Task: estimate the GGA-PBEsol result for Ba1 Eu1 Ge4 Ir2 Ru2 [C222, no. 21].
Answer: net magnetic moment 0.68 μB/atom